Calculated properties

harmonic transition-state theory on RPBE//rev-vdW-DF2 run on CH3N(CH3)CH2CHN(CH3)CH3* → CH3N(CH3)CH2CH* + N(CH3)2* on Co/Si-terminated CoSi2(110) finished: log10 of the rate constant of the forward reaction in s⁻¹ at 200 °C = 5.1, log10 of the rate constant of the forward reaction in s⁻¹ at 300 °C = 6.6, log10 of the rate constant of the forward reaction in s⁻¹ at 400 °C = 7.7, common logarithm of the rate constant of the back reaction in s⁻¹ per site, at 300 °C and unit coverages = -2.8
r2SCAN ΔSCF on r2SCAN+rVV10 geometries run on hydroxyl-terminated monoclinic HfO2 (-111) (terminal OH: 2.3 nm⁻², bridging OH: 2.3 nm⁻², H2O: 2.3 nm⁻²), surface Hf atom (bonded to 6 O, and to S of the adsorbate; 2.0 Å below the adsorbate-free surface's top heavy atom) beside intact adsorbed EtSH, surface concentration Γ = 0.76 nm⁻² (remark: its lab check passed, but had no case like this; its calibration, in a metal, may not carry over; less sure for a transition metal in a compound) finished: BE(Hf 4f7/2) relative to E_vac of the surface prior to adsorption (single-line experimental calibration) = 21.04 eV
DFT-PBEsol run on titanium-doped Hf0.75Zr0.25O2 in the polar Pca2_1 phase, Ti on 3.12% of cation sites, stress-free, single Hf23Zr8TiO64 special quasirandom structure, collective polarization reversal through the Pbcm intermediate with oxygen crossing the cation planes (remark: not checked against measurements) finished: energy barrier to polarisation reversal, ΔE_b = 152.9 meV per formula unit, ΔE between final and initial polarization states, E_final − E_initial, with dopants kept on their original sites = -0.4 meV per formula unit, c-axis spontaneous polarization, half the polarization change on switching = 67.6 μC/cm²
r2SCAN+rVV10 run on OH-terminated α-cristobalite SiO2(101) with 4.9 OH nm⁻² as single silanols, reaction O-Si(SiCl3)Cl2* + N2H4 → O-Si(SiCl3)Cl(NHNH2)* + HCl (co-reactant's ligand exchange; following O-H* + Si2Cl6 → O-Si(SiCl3)Cl2* + HCl; the grafted Si is bonded to one O of the surface; SiCl3 = trichlorosilyl), slab area 1.63 nm² per cell (remark: the saddle covers only part of the step; so low a frequency is only rough) finished: lower bound on the imaginary frequency of the transition state = 60 cm-1
PBE0-D3(BJ) on r2SCAN+rVV10 geometries run on amorphous sp²-bonded BN, reaction B-N + HCl → B-Cl + H-N of one molecule with one B-N bond, lowest found in a search over such bonds (remark: barely checked against measurements; the glass is a bond-switching model; probably about 0.2 eV too low, to judge by coupled cluster on molecules; the molecule may have easier ways to react) finished: TS energy (relative to the isolated molecule and bare glass) = -0.45 eV
PBEsol + non-self-consistent spin-orbit coupling on rescaled r2SCAN geometries run on Al3Ir [P63/mmc] finished: Fermi-level density of states D(E_F) of the bulk crystal = 0.254 states/(eV atom)
rev-vdW-DF2 run on Bi3/4H-SiC(0001):H (one H on each top-layer Si), non-reacted adsorption configuration (remark: the same calculation in r2SCAN+rVV10 missed its lab check) finished: energy change on going from the flat-lying to the heaped or upright form = 0.10 eV
PBEsol on rescaled r2SCAN geometries run on NiSi [Pnma], free-standing 3 nm thick (010) film, 18 atomic layers, with 3.5 H atoms/nm² adsorbed in an ordered layer on the top face, 300 K, current along [100] (remark: not checked against measurements) finished: Sharvin conductance per width G_Sh/W at a Fermi-level offset of -0.2 eV = 18.4 G₀/nm, Sharvin conductance per width G_Sh/W at a Fermi-level offset of -0.1 eV = 18.6 G₀/nm, Sharvin conductance per width G_Sh/W at a Fermi-level offset of +0.1 eV = 21.1 G₀/nm, Sharvin conductance per width G_Sh/W at a Fermi-level offset of +0.2 eV = 22.4 G₀/nm
r2SCAN molecular dynamics run on initially clean Mo(110) surface with N at a coverage of 10.7 × 10¹⁴ cm⁻², recoil ejection of N from the surface, outward normal impulse on the nitrogen atom, bound to the surface via 3 molybdenum neighbors and recessed 0.33 Å from the highest atom, recoil energy 10.2 eV, one trajectory in a 0.84 nm² cell at 0 K finished: net upward shift of the nitrogen atom 47.65 fs into the trajectory = 3.51 Å, net upward shift of the nitrogen atom 61.56 fs into the trajectory = 4.01 Å
HSE06 on r2SCAN geometries run on amorphous In-Ga oxide (In:Ga = 1:2), O atom (bonded to 2 In and 1 Ga at 1.85 to 2.24 Å), defect-free, quenched sample 4 (remark: such values missed their lab check; a learned potential made the glass; the sign means little, as η is near 1) finished: C_Q(¹⁷O) = 3.76 MHz
HSE06 on r2SCAN+rVV10 geometries run on In:HfO2 in the antipolar Pbca phase, 6.25 cation% In, with compensating V_O on 1.56% of O sites, lattice-matched to the polar phase's (111) plane under -2% biaxial strain, own minimum-energy orientation, cation disorder from a single Hf30In2O63 SQS (remark: not checked against measurements) finished: highest occupied level relative to that of the polar Pca2_1 film, aligned at the anions = -0.11 eV, CBO with respect to the polar Pca21 film, aligned at the anions = -0.09 eV
ωB97M-V//r2SCAN+rVV10 run on fluorinated monoclinic ZrO2(-111) surface at a F coverage of 18.0 nm⁻², reaction Zr* + F* + CH3OH(g) → Zr(OCH3)* + HF(g) at a top Zr atom (originally bonded to 6 F; already out on the surface, 6.4 Å from its lattice site), after surface restructuring, in a cell of 1.33 nm² (remark: not checked against measurements; includes a rearrangement of the surface; the surface has many rebuilt forms, and lower ones may exist; the surface is metastable, as it has a lower form) finished: reaction energy of the ligand's uptake = 0.02 eV
r2SCAN+rVV10//rev-vdW-DF2 run on the reaction Al(C2H5)3* → Al(C2H5)2* + C2H5* on Al/Co-terminated CoAl(110) precovered with 14.3 Al per nm², 0.91 nm² cell (remark: the same calculation in rev-vdW-DF2 missed its lab check on clean surfaces' barriers; the saddle has no imaginary mode on a rigid slab; the slab's lower magnetic state isn't used) finished: transition-state energy referenced to the vapor-phase reactant = -1.76 eV
DFT-r2SCAN run on amorphous InGaZnO_x (In/Ga/Zn molar ratio 3/2/1), Ga atom (bonded to 5 O; to 6 O without the defect; 3.80 Å from the defect) at an O vacancy (charge +2; the missing O was bonded to 1 In, 2 Ga and 1 Zn; nearest metals Zn at 2.4 Å, Ga at 2.5 Å, In at 2.8 Å, Ga at 2.9 Å and Ga at 3.5 Å) (remark: such values missed their lab check; a learned potential made the glass) finished: ⁷¹Ga C_Q = -19.0 MHz, EFG tensor asymmetry = 0.65
DFT-PBEsol run on Ru substituting for Si at the coincidence interface of Si-terminated CoSi2(111) with Ru(0001), 0.86 nm² of interface per solute atom, supercell with 7:13 surface cells, rotation angle 5.2°, in-plane strains in Ru of 2% and 2% (remark: not checked against measurements; an idealized interface, with no sites tried inside the Ru; the solute relaxes over 1 Å off that site) finished: solute segregation energy to the energetically preferred site from a substitutional site in bulk CoSi2 (negative if bound) = -0.23 eV
TASK run on O vacancy near the interface of HfO2/SiO2 on Si(001), 2.8 Å into the amorphous HfO2 from interface 3, the second SiO2/HfO2 interface, bonded to 4 hafnium atoms (remark: one site in one model; a metastable level in HSE06; a nearby site is lower; a lower state of another sort isn't counted; the same calculation in HSE06 missed its lab check) finished: defect level (+1/0) above E_V of silicon = 0.23 eV
PBEsol ΔSCF on HSE06 geometries run on (110)Si/SiO2 structure, O atom (bonded to 2 Si at 1.62 Å with an angle of 132°; 3.3 Å from the defect's centre; 2.5 Å into the amorphous SiO2 from the interface) at a Si dangling bond (backed by three Si, a centre of the Pb family) with added F (charge 0; 0.1 Å into the Si from the interface) in a stack (remark: atoms' shifts narrowly missed their lab check; one small model of the interface) finished: O 1s core-level shift (CLS) referenced to the same atom in the defect-free cell = -0.07 eV, O 1s core-level shift in the initial-state approximation, with respect to the same atom in the absence of the defect = -0.11 eV, final-state contribution to the O 1s core-level shift relative to the same atom without the defect = 0.04 eV
DFT-HSE06 run on O_i near SiO2 on polar-face 4H-SiC (model 3), 5.6 Å inside 4H-SiC at interface 1 with SiO2 (Si face, (0001)), bonds to 1 C plus 2 Si in the +2 charge state and to 4 Si in the -2 charge state (remark: one site in one model; its depth differs with its charge) finished: total spin magnetic moment (q = -2) = 0.00 μ_B, closest-neighbor bond length of the O atom, to Si, charge state -2 = 1.759 Å, IAO charge of the O atom, charge state -2 = -0.90 e
DFT-HSE06 run on wurtzite aluminum nitride [No. 186], Al-site Be, overall spin moment 1 μB when the defect charge is 0, 0 μB when it is -1 (remark: from an extrapolated curve; such values missed their lab check) finished: E(q = 0, R_eq of q = -1) − E(q = 0, R_eq of q = 0) = 1.04 eV, dimensionless Huang–Rhys coupling constant S for the defect relaxing in charge state 0 from its charge -1 geometry = 20
HISS run on zinc blende gallium arsenide [No. 216], Ga-site Tc, overall spin moment 1 μB when the defect charge is +1, 0 μB when it is 0 (remark: such barriers missed their lab check, and real ones can be far lower) finished: E_b,p (classical, CC diagram, q = 0 before capture) = 0.06 eV, Marcus barrier for hole capture in charge state 0 = 0.05 eV
DFT-r2SCAN run on zinc blende indium phosphide, In-site Be adjacent to In-site Si, charge 0, Cs symmetry, local vibrational mode: the 7th highest of 12 found about its light atoms, mostly of atoms other than the defect's Be and Si, in a phonon gap (remark: further local modes may be missing; the cell may be too small) finished: fractional contribution to the mode kinetic energy from a P neighbour 2.33 Å away from the Si of the defect = 0.22, fractional contribution to the mode kinetic energy from a P neighbour 2.34 Å away from the Si of the defect = 0.18, higher of the kinetic energy distribution (KED) fractions for the 2 phosphorus atoms 2.32 Å from the defect's silicon = 0.11, kinetic energy fraction of the mode localized on the smaller contributor of the 2 P neighbors at 2.32 Å from the defect Si = 0.10, fractional contribution to the mode kinetic energy from a P neighbour 2.31 Å away from the Be of the defect = 0.08, higher of the kinetic energy distribution (KED) fractions for the 2 phosphorus atoms 2.24 Å from the defect's beryllium = 0.07
G0W0@ωB97X-D3(BJ)//ωB97X-D3(BJ) run on gaseous BCl2(OtBu), name: (tert-butoxy)dichloroborane (remark: not checked against measurements) finished: binding energy of occupied level 15 counted down from the HOMO, degenerate levels counted once = 20.2 eV, binding energy of occupied level 16 counted down from the HOMO, degenerate levels counted once = 23.0 eV, binding energy of occupied level 17 counted down from the HOMO, degenerate levels counted once = 25.4 eV, binding energy of occupied level 18 counted down from the HOMO, degenerate levels counted once = 25.5 eV, binding energy of occupied level 19 counted down from the HOMO, degenerate levels counted once = 26.1 eV, binding energy of occupied level 20 counted down from the HOMO, degenerate levels counted once = 32.3 eV
HSE06 on r2SCAN geometries run on a-In-Ga-O (cation ratio In:Ga = 1:1), Ga atom (bonded to 4 O; to 5 O without the defect; 2.39 Å from the defect) at an O vacancy (charge 0; the missing O was bonded to 3 Ga; nearest metals Ga at 1.5 Å, Ga at 1.6 Å, Ga at 2.4 Å, In at 3.4 Å and Ga at 3.4 Å) (remark: such values missed their lab check; a learned potential made the glass) finished: ⁷¹Ga C_Q = 18.9 MHz
HSE06 at r2SCAN's lattice run on cuprite (cuprous oxide), O-site N adjacent to interstitial H, charge 0, Cs symmetry, local vibrational mode: the 2nd highest of 5, a bend or wag of H across its bond to N (remark: the structure may be metastable in r2SCAN) finished: harmonic vibrational wavenumber = 882 cm-1
DD-PBE0 on HSE06 geometries run on periclase (magnesium oxide), Mg-site Na adjacent to Mg-site Ti, charge 0, spin 1/2, about Cs symmetry, nucleus: Mg with 6 O at 2.08 to 2.13 Å, 2.98 Å from the atom with the most spin, mean of 2 alike (remark: the isotropic part lacks core polarization) finished: isotropic hyperfine constant a(²⁵Mg) = -0.36 MHz, ²⁵Mg axial hyperfine parameter b (A∥ = a + 2b) = -0.16 MHz
r2SCAN+rVV10 run on hydroxylated monoclinic ZrO2(-111), with 4.5 bridging OH per nm², surface O atom (bonded to H and Zr, and to Al of the adsorbate; 0.2 Å above the adsorbate-free surface's top heavy atom) beside intact adsorbed AlMe2Cl, coverage 0.75 per nm² (remark: partly dissociated, with a bond stretched by over 18%; a bond of the surface opens) finished: O-H bond distance = 0.96 Å, O-Zr bond distance = 2.16 Å, bond length between surface O and adsorbate Al = 1.90 Å
DD-PBE0 on HSE06 geometries run on alpha-Al2O3 [R-3c], Mg on Al's site next to Zr on Al's site, charge -1, spin 1/2, about C1 symmetry finished: spin population summed over all Al atoms = 0.03 electrons, spin population summed over all Mg atoms = 0.00 electrons, spin population summed over all O atoms = 0.26 electrons, spin population summed over all Zr atoms = 0.71 electrons
DFT-r2SCAN run on V_Ga near the interface of HfO2 with the (0001) face of GaN, GaN side of interface 2, the N-face (000-1) of GaN facing HfO2, 1.6 Å in, 4 N neighbours (remark: one site in one model; a metastable level in HSE06; the defect moves or rebonds away from this site; includes a wider rearrangement of the stack; not converged with the cell's size; the same calculation in HSE06 missed its lab check) finished: energy of the +4/+3 transition level relative to the valence-band edge of GaN = 0.38 eV
RPBE run on a single Nb adatom at an A step (with a square microfacet) of Ir(111) (remark: the same calculation in r2SCAN+rVV10 missed its lab check on barriers) finished: terrace hopping barrier, upper terrace = 0.489 eV, barrier to adatom hopping along the ascending step edge, on the lower terrace side = 0.916 eV, step-descent barrier by hopping, from the upper step edge = 1.018 eV, saddle-point energy for hopping down the step relative to the terrace-diffusion saddle point = 0.552 eV, E_ex for descent of the step (from the upper edge) = 0.607 eV, step-edge (Ehrlich–Schwoebel) barrier for interlayer exchange, descent saddle minus terrace saddle = 0.141 eV
DFT-r2SCAN run on amorphous In2O3, O atom (bonded to 4 In; 2.99 Å from the defect) at an O vacancy (charge 0; the missing O was bonded to 4 In; nearest metals In at 2.0 Å, In at 2.1 Å, In at 2.3 Å, In at 2.8 Å and In at 3.4 Å) (remark: such values missed their lab check; a learned potential made the glass; the structure isn't a minimum in HSE06; it may ionize in a larger cell) finished: C_Q(¹⁷O) = -2.44 MHz, EFG tensor asymmetry = 0.41
harmonic transition-state theory on rev-vdW-DF2 run on surface reaction SiH3N(CH3)2* → N(CH3)2* + SiH3* on the (011) face of MnP-type RhSi (lattice axes ordered b < a < c) with Si termination and 12.6 preadsorbed Si per nm², cell cross-section 1.58 nm^2 (remark: this method missed its lab check on clean surfaces' barriers; the surface itself rearranges; the search may have missed a lower arrangement of the layer; DFT didn't follow the whole path) finished: log10 of the rate constant of the forward reaction in s⁻¹ at 200 °C = 8.0, log10 of the rate constant of the forward reaction in s⁻¹ at 300 °C = 8.8, log10 of the rate constant of the forward reaction in s⁻¹ at 400 °C = 9.4, common logarithm of the rate constant of the back reaction in s⁻¹ per site, at 300 °C and unit coverages = 3.0, base-10 logarithm of the reactive sticking coefficient at 300 °C = -2.4
DFT-HSE06 run on rutile germanium dioxide, Ge-site Ag, net spin moment: 0 μB for charge +1, 1 μB for charge 0, metastable defect configuration for charge +1 finished: configuration coordinate displacement ΔQ for the +1/0 transition = 1.09 amu^½ Å, ΔR_max between charge states +1 and 0 = 0.11 Å